First-principles data

According to r2SCAN+rVV10//rev-vdW-DF2, the reaction Mo(C6H6)2* → Mo(cyclo[CCHCHCHCHCH])(C6H6)* + H* on Mo(321) precovered with 10.8 H per nm² (1.67 nm² cell) (remark: the same calculation in rev-vdW-DF2 missed its lab check on clean surfaces' barriers; the clean surface was searched harder than the layer; it binds differently on the clean surface) has a ΔE<sub>TS</sub> relative to the clean surface (gas-phase reference for both) of 2.41 eV.
At the optB88-vdW//rev-vdW-DF2 level, the reaction Ru(acac)2(CO)2* → Ru(CH3C(O)CHC(CH2)O)(acac)(CO)2* + H* on Ru(10-15) precovered with 8.9 H per nm² (1.69 nm² cell, acac: acetylacetonate) (remark: the same calculation in rev-vdW-DF2 missed its lab check on clean surfaces' barriers; it binds differently on the clean surface) shows a ΔE<sub>TS</sub> relative to the clean surface (gas-phase reference for both) of 1.33 eV.
According to RPBE//rev-vdW-DF2, IrF<sub>6</sub>* → IrF<sub>5</sub>* + F* on Ir(211) precovered with 3.7 B/nm² (lateral cell area: 1.09 nm²) (remark: the clean surface was searched harder than the layer; the clean surface's value is doubtful; further bonds break past the saddle) has a ΔE<sub>TS</sub> relative to the clean surface (gas-phase reference for both) of -1.32 eV.